Q: What does HSE12 give for tetragonal Zn2Fe2LaC (P4/mmm, #123) (constrained to the LaRu2Zn2C lattice)?
A: The net moment is 1.0 μB per atom.